Simulation summary

[transition-state theory on rev-vdW-DF2//r²SCAN+rVV10 (no better than guessing on published processes)] pristine Cu(111) compared to a-SiO2 with a surface OH density of 4.1 per nm², initial uptake of isopropoxodimethylaluminium after the inhibitor (dimethylamino)trimethylsilane (100 Pa; a full layer wherever it stays), precursor supplied at 10 Pa (remark: this method missed its lab check on sticking probabilities; first steps on ideal surfaces, not a film's selectivity; one patch of a glass that a learned potential made; the limits are for a further step that takes 1 s or no time; the reference surface relaxed to a lower form; the slab has a lower form; this approach missed its lab check on selectivity; uptake on Cu(111) may be too high; uptake on SiO2 is rough): lower limit of log10 of the uptake rate on Cu(111) over that on SiO2 (250 °C) = 10.6, upper limit of log10 of the uptake rate on Cu(111) over that on SiO2 (250 °C) = 11.8